DFT results

| Compound | Space group | System | lab value | Theory | Computed E_g [eV] |
|---|---|---|---|---|---|
| AsCl3 (arsenic trichloride) | - | two-dimensional crystal | - | HSE06 | 3.89 |
| CdZnGa4O8 | F-43m | - | - | HSE06@PBE | 3.60 |
| BN (boron nitride) | F-43m | - | band gap 6.4 eV (cubic) | PBE | 4.47 |
| NaSb | P4/mmm | - | NaSb (P21/c): band gap 0.82 eV | rSCAN | 0.00 |
| hexagonal tungsten disilicide | - | (11-20)-plane biaxial strain: +2%, cell clamped out of plane | WSi2 (hexagonal, P6222): band gap 0.4 eV (film, from temperature dependence of resistivity, resistivity versus temperature) | HSE06 | 0.46 |
| Co3PtNi4Si4 | Pm | [010], [100] shear strain component = +2.4% | - | vdW-DF | 0.00 |
| Mg10GeBi | C2 | - | - | PBE+D3(BJ) | 0.00 |
| ordered AlAs0.5Sb0.5 | R3m | [0001], [1-100] shear strain component = +3.6% | - | HSE06@PBE | 1.06 |